Simulation summary

1. single Ta adatom on TiN(111) with 1 ML of O occupying the sites of the next N layer, prior to any reaction with the substrate: DFT (PBEsol) (remark: the same calculation in r2SCAN+rVV10 missed its lab check; an idealized termination) energy gain on adsorption of an isolated atom, E(slab) + E(free atom) − E(adatom/slab) 6.78 eV
2. single Ni adatom on one-layer WSe$_{2}$, prior to any reaction with the substrate: HSE06+D3(BJ)//r2SCAN+rVV10 (remark: the same calculation in r2SCAN+rVV10 missed its lab check) energy gain on adsorption of an isolated atom, E(slab) + E(free atom) − E(adatom/slab) 1.92 eV
3. isolated W atom adsorbed on the clean α-Al$_{2}$O$_{3}$(0001) surface, prior to any reaction with the substrate: rev-vdW-DF2 (remark: the same calculation in r2SCAN+rVV10 missed its lab check) energy gain on adsorption of an isolated atom, E(slab) + E(free atom) − E(adatom/slab) 2.53 eV
4. single Al adatom on monolayer h-BN, prior to any reaction with the substrate: rev-vdW-DF2 (remark: the same calculation in r2SCAN+rVV10 missed its lab check) energy gain on adsorption of an isolated atom, E(slab) + E(free atom) − E(adatom/slab) 0.32 eV
5. single Bi adatom on the Ta(110) surface, prior to any reaction with the substrate: DFT (PBEsol) (remark: the same calculation in r2SCAN+rVV10 missed its lab check) energy gain on adsorption of an isolated atom, E(slab) + E(free atom) − E(adatom/slab) 4.42 eV
6. single Al adatom on Si(111), with one CH3 on each top Si atom, prior to any reaction with the substrate: r2SCAN+rVV10 (remark: this method missed its lab check) energy gain on adsorption of an isolated atom, E(slab) + E(free atom) − E(adatom/slab) 0.23 eV
7. single Mn atom adsorbed on the distorted bare (100) surface of cubic TaN, prior to any reaction with the substrate: r2SCAN+rVV10 (remark: this method missed its lab check; rests on an intact structure that is metastable against reacting with the surface; the slab's magnetism may be an artefact; a soft, vacancy-free slab, unlike the real crystal) energy gain on adsorption of an isolated atom, E(slab) + E(free atom) − E(adatom/slab) 2.12 eV
8. single Pt adatom on clean ZrN(100), prior to any reaction with the substrate: RPBE (remark: the same calculation in r2SCAN+rVV10 missed its lab check) energy gain on adsorption of an isolated atom, E(slab) + E(free atom) − E(adatom/slab) 4.38 eV
9. isolated Ir atom on Ru(0001) precovered with 1 ML of fcc-site H, adsorbate–surface reactions permitted: DFT (PBEsol) (remark: the same calculation in r2SCAN+rVV10 missed its lab check; it reacts with the surface, and a lower structure may well be missing) energy gain on adsorption of an isolated atom, E(slab) + E(free atom) − E(adatom/slab) 6.16 eV
10. Ti/Ti(0001), single adatom, prior to any reaction with the substrate: r2SCAN+rVV10 (remark: this method missed its lab check; the slab's magnetism may be an artefact) energy gain on adsorption of an isolated atom, E(slab) + E(free atom) − E(adatom/slab) 4.20 eV
11. a single Au adatom on monolayer 1T-HfS2, unreacted with the surface: DFT (PBEsol) (remark: the same calculation in r2SCAN+rVV10 missed its lab check; rests on an intact structure that is metastable against reacting with the surface) energy gain on adsorption of an isolated atom, E(slab) + E(free atom) − E(adatom/slab) 1.79 eV
12. a single Al adatom on Al(111), unreacted with the surface: DFT (PBEsol) (remark: the same calculation in r2SCAN+rVV10 missed its lab check) energy gain on adsorption of an isolated atom, E(slab) + E(free atom) − E(adatom/slab) 2.97 eV
13. a single Pd adatom on bare AlN(10-10), unreacted with the surface: r2SCAN+rVV10 (remark: this method missed its lab check) energy gain on adsorption of an isolated atom, E(slab) + E(free atom) − E(adatom/slab) 3.05 eV
14. single W adatom on one-layer WS$_{2}$, prior to any reaction with the substrate: DFT (PBEsol) (remark: the same calculation in r2SCAN+rVV10 missed its lab check) energy gain on adsorption of an isolated atom, E(slab) + E(free atom) − E(adatom/slab) 1.87 eV
15. a single Ru adatom on β-Si3N4(0001) with 6.0 Si-H and 6.0 NH per nm², including any reaction with the surface: DFT (PBEsol) (remark: the same calculation in r2SCAN+rVV10 missed its lab check; it reacts with the surface, and a lower structure may well be missing) energy gain on adsorption of an isolated atom, E(slab) + E(free atom) − E(adatom/slab) 3.21 eV
16. one copper atom adsorbed on the bare (001) face of β-phase Mo$_{2}$N, prior to any reaction with the substrate: r2SCAN+rVV10 (remark: this method missed its lab check; the slab's magnetism may be an artefact) energy gain on adsorption of an isolated atom, E(slab) + E(free atom) − E(adatom/slab) 3.54 eV